## In<sub>3</sub>SbSe<sub>3</sub> in P3m1, trigonal
r2SCAN+rVV10 results
volume: 30.4 Å³ per atom

## PbO in Pnma, orthorhombic
r2SCAN+rVV10 results
magnetic moment: 0.00 μB per atom

## MgZn<sub>5</sub>O<sub>6</sub> in P31m, trigonal
r²SCAN results
magnetic moment: 0.00 μB per atom

## KPaO<sub>3</sub> in Pm-3m, cubic
r2SCAN (on a learned potential's structures, which DFT didn't relax again where its forces were small, with any size correction from that potential's own relaxations) results
migration barrier for O by vacancies in all three directions: 0.66 eV

## LaPt<sub>2</sub>Au<sub>3</sub> in Imm2, orthorhombic
LDA results
volume: 18.4 Å³ per atom

## Li<sub>8</sub>Sn<sub>11</sub>RuBr<sub>32</sub> in P1, triclinic
HSEsol results
magnetic moment: 0.00 μB per atom

## SrPt<sub>3</sub>O<sub>6</sub> in C2/m, monoclinic
r²SCAN results
volume: 15.5 Å³ per atom

## Na<sub>4</sub>AgAsSe(101) surface in Imma, orthorhombic
r²SCAN results
remark: perhaps lowered by a distortion
surface energy: 0.38 J/m²